DFT results

transition-state theory on r²SCAN+rVV10 (no better than guessing on published processes) gives the initial uptake of tricarbonyl(cycloheptatriene)molybdenum after the inhibitor aniline (100 Pa; a full layer wherever it stays) on clean W(110) vs. a-Si3N4 bearing 4.3 NH2/nm² and 4.3 NH/nm² (precursor at 10 Pa) (remark: this method missed its lab check on sticking probabilities; first steps on ideal surfaces, not a film's selectivity; one patch of a glass that a learned potential made; the slab has a lower form; this approach missed its lab check on selectivity; uptake on W(110) may be too high) a log10 uptake rate on W(110) minus log10 uptake rate on Si3N4 at 150 °C of 13.5, a log10 uptake rate on W(110) minus log10 uptake rate on Si3N4 at 250 °C of 12.0 and a log10 uptake rate on W(110) minus log10 uptake rate on Si3N4 at 350 °C of 11.0.